Computed values

Within rev-vdW-DF2//PBE0-D3(BJ), the gas-phase reaction CH3C(O)NCH2 → CH2NCO + CH3 is found to have a heat of reaction, ΔH, at 298 K of 270.5 kJ mol⁻¹. Within DFT-PBEsol, the band of the antisymmetric C-H stretch of CH3 bonded to O (the higher in wavenumber of 2 such; 2 modes per cell) at the reacting site after the step Si-H* + Si(nPr)(OMe)3 → Si-Si(nPr)(OMe)2* + MeOH on 2×1-reconstructed (100) face of silicon with one hydrogen atom chemisorbed on every dimer atom (cell area 1.2 nm²) (remark: the product may have lower forms) is found to have an ω_harm (intensity-weighted mean) of 3010 cm-1. The reaction [C2H5O]* + Ru(EtCp)2 → EtCp* + [C2H5O]Ru(EtCp) (Ru(EtCp)2 = bis(ethylcyclopentadienyl)ruthenium) at a full inhibitor layer of ethanol (bound by EtOH → C2H5O* + ½ H2; 6.7 per nm²), less one molecule per cell, on bare W(110) surface (surface cell area 1.48 nm², p = 10 Pa) was studied in transition-state theory on rev-vdW-DF2//r²SCAN+rVV10 (remark: not checked against measurements; an inhibitor lifts off the surface, over an unknown barrier; from a constrained structure, not a true saddle; includes a rearrangement of the surface; the reference layer relaxed to a lower form; the top may be a constrained point on the way into the layer; with estimated vibrations), where its log10 of the rate constant from the adsorbed state in s⁻¹ at 250 °C equals -15.3. Within a mean-field microkinetic model on RPBE//rev-vdW-DF2 (worse than guessing on published processes), thermal ALD of Al₃Ti on Al-terminated Al₃Ti(110) using Ti(C₆H₆)₂ followed by AlH₃(N(CH₃)₃) (doses: 10 Pa for 2 s then 100 Pa for 10 s, with 5 s purges) (remark: this model missed its lab check; the model has no sink for the precursor's carbon, so any that stays limits growth; the cycles deposit an excess of the co-reactant's metal; the co-reactant alone keeps depositing its own metal) is found to have a net growth per cycle (GPC) of Al at 100 °C of 320000 atoms/nm², a net growth per cycle (GPC) of Ti at 100 °C of 0.00 atoms/nm², a net growth per cycle (GPC) of Al at 200 °C of 1.7e+06 atoms/nm², a net growth per cycle (GPC) of Ti at 200 °C of 0.00 atoms/nm², a net growth per cycle (GPC) of Al at 300 °C of 1.6e+06 atoms/nm² and a net growth per cycle (GPC) of Ti at 300 °C of 0.00 atoms/nm². Hf₅GaSn₃ intermetallic (space group P6₃/mcm) (r2SCAN-relaxed structure) was studied in HSE06 + Boltzmann transport with a constant mean free path (remark: the same calculation in r2SCAN missed its lab check; so anisotropic that a polycrystal's value can lie far from the mean), where its weak-field ordinary Hall coefficient at 295 K with the magnetic field along the a axis equals -0.942 ×10⁻¹⁰ m³/C, its low-field ordinary Hall coefficient R_H at 295 K for B ∥ c equals -6.44 ×10⁻¹⁰ m³/C and its direction-averaged ordinary low-field Hall coefficient R_H at 295 K (negative for electrons) equals -2.77 ×10⁻¹⁰ m³/C. A surface Ru atom (bonded to 9 Ru, and to S of the adsorbate; 1.2 Å below the adsorbate-free surface's top heavy atom) beside intact adsorbed MeSH on Ru(0001) with one hcp-bound O atom per four top-layer Ru atoms (2×2 periodicity) (coverage 0.99 × 10¹⁴ cm⁻²) was studied in PBEsol ΔSCF on r²SCAN+rVV10 geometries (remark: its lab check passed, but had no case like this), where its Ru 3d5/2 binding energy (referenced to the Fermi level, calibrated to one measured line) equals 279.69 eV and its ruthenium 3d5/2 core-electron binding energy shift (ΔCEBE) from the same level in the substrate equals -0.30 eV. Within DFT-r2SCAN, an In atom (bonded to 5 O; 3.91 Å from the defect) at an O vacancy (charge +2; the missing O was bonded to 3 In; nearest metals In at 2.4 Å, In at 2.6 Å, In at 2.8 Å, In at 3.8 Å and In at 3.9 Å) in In₂O₃ with an amorphous structure (remark: such values missed their lab check, which had only other elements; a learned potential made the glass) is found to have a nuclear quadrupole interaction constant C_Q(¹¹⁵In) of 239 MHz and a η_Q of 0.62. Within r²SCAN+rVV10, brookite TiO₂(001) (Pbca, free-standing slab, 6 cation layers) (HCl adsorbed on both surfaces at 2 per 50 Å² each, indexed to lattice parameters 9.2, 5.4 and 5.1 Å) (remark: not checked against measurements) is found to have a cation Bader charge averaged over cation layer 1 on both sides (layer 1 = outermost) of 2.30 e, a cation Bader charge averaged over cation layer 2 on both sides (layer 1 = outermost) of 2.34 e and a cation Bader charge averaged over cation layer 3 on both sides (layer 1 = outermost) of 2.35 e. Within DFT-r2SCAN, a N_Si center in zinc-blende Si₀.₅Ge₀.₅ (space group F4̄3m) (ordered alloy, ground-state structure in each charge state) (remark: the same atoms are lower as another defect; not checked against measurements) is found to have a minimum eigenvalue of the elastic dipole tensor P(q = -1), electron chemical potential at the VBM (positive for a defect that expands the host) of -15.3 eV, a middle principal elastic dipole moment at charge -1, Fermi level at VBM (sign convention: positive expands the crystal) of -15.3 eV and a maximum principal elastic dipole, charge -1, E_F − E_VBM = 0 (positive for expansion) of 3.9 eV. Within optB88-vdW//rev-vdW-DF2, Ni(CH2CHCH2)Cp adsorbed on Ni(111) (remark: the same calculation in rev-vdW-DF2 missed its lab check) is found to have a formation energy (against Ni(CH2CHCH2)Cp(g)) of -1.03 eV and a formation energy, ΔE_form, using solid Ni, CH₄ gas and H₂ gas as references of 8.77 eV. Within r²SCAN+rVV10//rev-vdW-DF2, the reaction 1/2 [RhCl3]2(g) + 3/2 HCHO(g) → Rh(s) + 3/2 CO(g) + 3 HCl(g) (remark: this method missed its lab check, putting depositions too far uphill) is found to have an electronic reaction energy ΔE_r of -0.94 eV, a Δ_rG at 200 °C, p_i = 1 bar for every gas of -2.70 eV, a Δ_rG at 300 °C, p_i = 1 bar for every gas of -3.01 eV and a Δ_rG at 400 °C, p_i = 1 bar for every gas of -3.32 eV. The reaction O-MoOCl3* + H2O → O-MoOCl2(OH)* + HCl (co-reactant's ligand exchange; following O-H* + MoOCl4 → O-MoOCl3* + HCl; the grafted Mo is bonded to one O of the surface) on hydroxylated α-cristobalite SiO₂(101) with 4.9 single silanols per nm² (1.63 nm² surface cell) was studied in r²SCAN+rVV10, where its zero-point energy correction to the activation energy from the adsorbed state equals -0.17 eV, its ΔZPE of the transition state relative to the separated reactants equals -0.04 eV, its change in zero-point energy on adsorption, before reaction equals 0.13 eV and its zero-point vibrational contribution to the energy of reaction, from isolated reactants to isolated products equals -0.06 eV. Within scalar-relativistic PBE0, the K–Pd pair (neutral atoms, isolated) (zero of energy at infinitely separated atoms, lowest electronic state obtained) (remark: not checked against measurements) is found to have an interatomic potential at 0.6 Å of 897.5 eV, an interatomic potential at 0.7 Å of 530.6 eV, an interatomic potential at 0.8 Å of 310.2 eV, an interatomic potential at 0.9 Å of 186.5 eV, an interatomic potential at 1 Å of 115.8 eV and an interatomic potential at 1.1 Å of 73.62 eV. Within PBEsol ΔSCF on r²SCAN+rVV10 geometries, a Br atom (in Br3Si; bonded to Si; one of 2 alike) of reacted SiBr4 (split into Br3Si (on Ni and Si) and Br (on Si)) on bare (010) surface of NiSi (space group Pnma, b < a and b < c) (coverage 0.89 × 10¹⁴ cm⁻²) (remark: not checked against measurements; the thin slab distorts; the surface is metastable, as it has a lower form; other products may be lower) is found to have a BE(Br 3d5/2) + Φ(adsorbate-free surface) − BE(Br 3d5/2, Br bonded to Si in SiBr₄ gas) of -2.15 eV. Within DFT-PBEsol, Ti grown pseudomorphically on the clean (100) surface of cubic TaN (remark: the same calculation in r2SCAN+rVV10 missed its lab check on wetting; depends on the slab's thickness, as the crystal is unstable; a soft, vacancy-free slab, unlike the real crystal; the slab's layers can slide, which moves energies by 0.2 eV) is found to have a wetting energy per atom for monolayer 1 (relative to unstrained bulk metal, negative if wetting is favorable) of -0.29 eV, a ΔE_f (ML 2) per atom vs. unstrained bulk metal of -0.19 eV, a Δγ = (E_ML/sub − E_sub − N E_bulk)/A of -0.48 J m⁻² and a first-layer binding energy per atom with respect to isolated gas-phase atoms (positive if bound) of 6.11 eV. wurtzite CuBr, 180° domain wall, (213̄0) wall plane (stepped IDB* (a kink each 2½ cells), propagating through movement of those kinks) was studied in DFT-PBEsol (remark: not checked against measurements), where its γ_DW equals -9 mJ/m², its domain-wall migration barrier per unit area equals 45.8 mJ/m² and its ΔP (across the wall) equals 60.4 μC/cm2. A W atom (in Cl4W; bonded to 4 Cl, and to 2 Ru and 2 Al of the surface) of reacted WCl6 (split into Cl4W (on Al and Ru) and 2 × Cl (on Al and Ru)) on bare, unpassivated (110) RuAl (coverage 1.00 × 10¹⁴ cm⁻²) was studied in PBEsol ΔSCF on r²SCAN+rVV10 geometries (remark: its lab check passed, but had no case like this; its calibration, in a metal, may not carry over; other products may be lower; less sure for a transition metal in a compound), where its W 4f7/2 binding energy (referenced to the Fermi level, calibrated to one measured line) equals 32.53 eV. The initial uptake of bis(diethylamino)silane after the inhibitor (dimethylamino)trimethylsilane (100 Pa; a layer with a one-molecule gap in each cell wherever it stays) on bare W(110) versus amorphous Si3N4 with 4.3 NH2 and 4.3 NH per nm² (precursor at 10 Pa) was studied in transition-state theory on optB88-vdW//r²SCAN+rVV10 (no better than guessing on published processes) (remark: r2SCAN+rVV10 missed its lab check on sticking probabilities; first steps on ideal surfaces, not a film's selectivity; one patch of a glass that a learned potential made; the slab has a lower form; this approach missed its lab check on selectivity; uptake on W(110) may be too high), where its log10 of the uptake rate ratio of W(110) to Si₃N₄ at 150 °C equals 11.4, its log10 of the uptake rate ratio of W(110) to Si₃N₄ at 250 °C equals 10.7 and its log10 of the uptake rate ratio of W(110) to Si₃N₄ at 350 °C equals 10.1. Within PBEsol + Landauer transport, the fcc Ir(111)/C/fcc Ir(111) junction with 6.9 C atoms per nm² (bottom layer named first, in-plane close-packed rows parallel, upper lead aligned with lower lead) (remark: the same calculation in r2SCAN missed its lab check on sharp joins of pure metals; an idealized interface) is found to have an areal resistance of 0.566 fΩ m², a ⟨R⟩, average electron reflection probability of 51.8 % and a conductance per area from the Landauer formula of 0.9141 ×10¹⁵ S/m². body-centered cubic Mo(110) covered by a thin melt-quenched TaN overlayer (film areal density 45×10¹⁴ cm⁻², averaged over 2 structural models, A = 112 Å²) was studied in PBEsol + Boltzmann transport (remark: the same calculation in r2SCAN missed its lab check; a learned potential made the layer), where its 1 − p, with p the Fuchs specularity parameter (0 for specular reflection) equals 0.764, its direction-averaged (ρ − ρ_bulk)·d per surface of a thick film equals 7.83 μΩ cm nm, its resistivity size-effect coefficient per surface, Δρ × t, thick-film limit, transport along [001] equals 8.83 μΩ cm nm and its resistivity size-effect coefficient per surface, Δρ × t, thick-film limit, transport along [11̄0] equals 6.82 μΩ cm nm. the aqueous oxidation of the Si-H bond of SiH(GeH3)2-H (a cluster model of SiGe) by peracetic acid (3 further explicit waters, etchant at 1 mol/L, one-step oxidation) was studied in ωB97M-V/C-PCM//B3LYP-D4 (remark: this method missed its lab check; B3LYP-D4 and ωB97M-V disagree, so the saddle may be misplaced; probably too high, as this functional overestimates saddles with a long O-O bond), where its Gibbs free energy of activation ΔG‡ at 25 °C for the greatest climb from the reactants or any previously reached minimum equals 158.4 kJ mol⁻¹ and its lg(k/s⁻¹) per bond from Eyring theory at 25 °C and c(etchant) = 1 mol/L equals -15.0. Within optB88-vdW//rev-vdW-DF2, AlHCl2 adsorbed on Mo(110) (remark: the same calculation in rev-vdW-DF2 missed its lab check on binding energies; some starts fell apart, so it may be short-lived) is found to have a harmonic ΔG_ads at 200 °C, 10 Pa of -1.28 eV, a harmonic ΔG_ads at 300 °C, 10 Pa of -1.02 eV and a harmonic ΔG_ads at 400 °C, 10 Pa of -0.78 eV. Within PW6B95-D3(BJ)//ωB97X-D3(BJ), an intermediate of the gas-phase ligand exchange Ir(acac)(CO)2 + Al(CH3)2Cl → IrCl(CO)2 + Al(acac)(CH3)2 (singlet, with both the old and the new bonds; acac: acetylacetonate) (remark: not checked against measurements) is found to have an enthalpy at 298 K with respect to the infinitely separated reactants of -84.1 kJ mol⁻¹. Within RPBE on rev-vdW-DF2 geometries, one Rh atom on free-standing monolayer 1H-TaS2 with one Ta vacancy (remark: the same calculation in r2SCAN+rVV10 missed its lab check) is found to have a depth of the deepest binding site below the free-atom energy (positive if bound) of 9.02 eV, a transition-state energy for penetration relative to the free atom of -5.25 eV, a ΔE at the most stable site, relative to an adatom on the defect-free sheet of -5.52 eV and an energy of the penetration transition state referenced to the adatom on the pristine sheet of -1.75 eV. Within PBEsol ΔSCF on r²SCAN geometries, a Hf atom (bonded to 1 N at 1.99 Å and 5 O at 2.04 to 2.36 Å; bonded to the added N; 3.0 Å into the monoclinic HfO2(010) from the electrode's outer plane) at interstitial N (1.7 Å into the monoclinic HfO2(010) from the electrode's outer plane) in a stack of TiN(001)/m-HfO₂(010)/TiN(001) stack with 3.7 extra O atoms per nm² (remark: atoms' shifts narrowly missed their lab check; one small model of the interface; includes a wider rearrangement of the stack; the frozen core made Hf's shifts 21% too large in test molecules) is found to have a change in the same atom's Hf 4f binding energy on introducing the defect of -0.99 eV, an initial-state term of ΔE_B(Hf 4f) relative to the same atom in the defect-free model of -0.88 eV and a Hf 4f ΔBE, final-state part (with defect minus without, same atom) of -0.11 eV. Within TASK on r²SCAN geometries, Si3Ge (P-4m2) with B on 0.694% of the Si sites (2.5×10²⁰ cm⁻³) (ordered alloy, periodic array of neutral dopants, site beside 4 Si, at the undoped r2SCAN lattice, site symmetry -42m, no spin-orbit coupling) (remark: the same calculation in HSE06 missed its lab check; another form is close in energy, and other methods may prefer it) is found to have a Drude effective mass for an equal density of holes in the rigid bands of the undoped host of 0.286 m_e and a bare plasma frequency ω_p of the pristine host under rigid-band p-type doping to the same carrier density of 1.10 eV. An O atom (bonded to 2 Ga and 1 Zn; to 1 In, 2 Ga and 1 Zn without the defect; 3.00 Å from the defect) at interstitial H (charge +1; as a hydroxyl; nearest metals Ga at 2.5 Å, In at 2.6 Å, In at 2.7 Å, In at 2.9 Å and Ga at 2.9 Å) in InGaZnO₄ with an amorphous structure was studied in HSE06 on r²SCAN geometries (remark: such values missed their lab check; a learned potential made the glass; includes a lasting rearrangement of the glass), where its ¹⁷O QCC (C_Q) equals 4.75 MHz. N on O's site in wurtzite ZnO (space group P63mc) (net spin 1 μB at charge 0 and 0 μB at charge -1) was studied in HSE06 + one-dimensional multiphonon theory (remark: this level is far from its measurements; from an extrapolated curve; other routes probably dominate; near or past the s-wave limit, so it only shows fast capture; depends on where the coupling is taken; such values missed their lab check badly, and real capture can be far faster), where its hole capture cross section by direct multiphonon emission at 300 K for the defect in charge state -1 equals 1.2e-15 cm², its hole capture cross section by direct multiphonon emission at 150 K for the defect in charge state -1 equals 6.6e-16 cm², its hole capture cross section by direct multiphonon emission at 450 K for the defect in charge state -1 equals 2.4e-15 cm², its direct multiphonon rate coefficient for hole capture at T = 300 K into the defect with initial charge q = -1 equals 1.1e-08 cm³/s and its activation energy of the hole capture cross section near 300 K for charge state -1 equals 0.04 eV. Within r²SCAN with HSE06 band edges, a Co_B center in BN (space group F4̄3m) (remark: such peaks were too low in GaN; this method missed its lab check on levels) is found to have a photoluminescence peak energy for radiative recombination of a conduction-band electron with the defect in charge state 0 of 2.67 eV. An N atom (in C3H9AlNO; bonded to 2 H and Al; accepting an H bond from N, donating an H bond to N) of the adsorbed product of the step N-AlMe(OiPr)* + NH3 → N-Al(NH2)(OiPr)* + CH4 (earlier: AlMe2(OiPr) monomer binds at N-H and loses Me as CH4) on AlN (101̄0) face with all top aluminum sites singly occupied by NH₂ and all top nitrogen sites singly occupied by hydrogen (coverage 1.08 × 10¹⁴ cm⁻²) was studied in HSE06 ΔSCF on r²SCAN+rVV10 geometries (remark: not checked against measurements; the product may have lower forms), where its N 1s binding energy shift relative to N bonded to 3 H in gas-phase NH₃ equals -3.67 eV. Within rev-vdW-DF2//r²SCAN+rVV10, the reaction Hf(HCOO)* + 3 F* → HfF3(HCOO)(g) at the added Hf atom (originally bonded to 6 F) on (100) surface of HfF₄ with one extra HfF₄ unit (1.52 nm² surface cell) (remark: not checked against measurements) is found to have an E_des(etch product) of 1.98 eV. HfO₂, polar orthorhombic phase (Pca21) ((111) film, -3% biaxial strain, homogeneous switching via Pbcm with O crossing the cation planes) was studied in DFT-r2SCAN (remark: the same calculation in r2SCAN+rVV10 missed its lab check; real films switch at far lower fields), where its theoretical intrinsic coercivity from the steepest slope of the polarization-reversal path, forward equals 16.6 MV/cm and its backward-switching intrinsic E_c, from the steepest gradient of the energy–polarization path equals 16.6 MV/cm.